Calculated properties

copper [#225], randomly placed Si atoms on Cu sites, 5.8 per 100 lattice sites by DFT (PBEsol) -> Fermi-level DOS per atom 0.30 states/(eV atom)
IrSi [Pnma], free-standing 0.59 nm diameter [001] nanowire, 12 atoms per repeat, as Ir6Si6 by RPBE on rescaled r²SCAN geometries (remark: partly reconstructed from the ideal cut; its moments gain little, and may vanish with more k-points) -> Fermi-level DOS per atom 0.420 states/(eV atom)